compound & space group & case & theory & remark & enthalpy of formation [eV per atom] \\
\hline
NaLiTa2O6 & R3 & 2 + 2 superlattice & SCAN & - & -2.93 \\
Zn2Ga2O5 & R3m & - & r2SCAN & - & -1.87 \\
BaSrIn2Sn2H2 & Pc & 2 + 2 superlattice & PBEsol+D3(BJ) & doubtful: it includes the strain energy of another functional's geometry & -0.49 \\
MoWAg2CuAl3 & Pm & 2 + 2 superlattice & HSE06 & - & 0.23 \\
Zn2SiGeP2Sb2 & P1 & 1 + 1 superlattice & MACE-MPA-0 (machine-learned potential) & - & -0.11 \\
Zr2C & P-3m1 & - & LDA & doubtful: it includes the strain energy of another functional's geometry & -0.66 \\
Cs5KSbAs & P-6m2 & 1 + 1 superlattice & TM & doubtful: it includes the strain energy of another functional's geometry & -0.35 \\
Ce2Co2SiGeH2 & P4mm & 1 + 1 superlattice & PBEsol & - & -0.69 \\
CuPdAu2Ni2Sn4 & P3m1 & 1 + 1 superlattice & PET-OMat-S (machine-learned potential) & - & -0.18 \\
Ca2Pb2AsP & P4mm & - & LDA & doubtful: it includes the strain energy of another functional's geometry & -0.68 \\
Ta2Rh2Cu2Ni3Pt3 & R3m & 1 + 1 superlattice & PBEsol & - & -0.16 \\
TiSnSe2S2 & P2/m & 2 + 2 superlattice & HSE06+D3(BJ) & doubtful: it includes the strain energy of another functional's geometry & -0.88 \\
ZrVPt4Ga2 & P-6m2 & 1 + 1 superlattice & PET-OMat-S (machine-learned potential) & - & -0.71 \\
Ag2Zn2InGa & Pm & - & r²SCAN+SOC & doubtful: it includes the strain energy of another functional's geometry & 0.06 \\
TaPtSe3Te & P3m1 & - & rVV10 & - & -0.39 \\
Cd2TeSSe4 & C2/m & 1 + 1 superlattice & SevenNet-0 (machine-learned potential) & - & -0.12 \\